Simulation summary

Formula & Space group & Theory & Result \\
\hline
ScNbCo$_{2}$Sb$_{2}$ & Pmn2$_{1}$ & r²SCAN & C$_{11}$ 253 GPa; C$_{12}$ 101 GPa; C$_{13}$ 73.9 GPa; C$_{22}$ 248 GPa; C$_{23}$ 74.3 GPa; C$_{33}$ 280 GPa \\
Ni$_{8}$Pt$_{2}$Si & C2/m & r²SCAN & C$_{44}$ 111 GPa; C$_{55}$ 57.1 GPa; C$_{66}$ 116 GPa; C$_{15}$ -28.4 GPa; C$_{25}$ -2.4 GPa; C$_{35}$ 27.1 GPa \\
Mn$_{2}$Ni$_{5}$Si & Pbam & r²SCAN & C$_{44}$ 115 GPa; C$_{55}$ 114 GPa; C$_{66}$ 45.9 GPa \\
Ba$_{2}$PdAu$_{3}$ & Pmm2 & r²SCAN & C$_{44}$ 14.3 GPa; C$_{55}$ 20.0 GPa; C$_{66}$ 20.9 GPa \\